Calculated properties

[r2SCAN] LaNbCo4 (space group F-43m): crystal density = 9.305 g/cm3, mean NN distance = 2.583 Å, a-axis length = 6.937 Å, average nearest-neighbor distance at the 16-coordinate La site = 2.909 Å